According to DFT-HSE06, ScAl4N5 [I4/m, No. 87] (remark: without LO-TO splitting) has a highest zone-center phonon of 753 cm-1.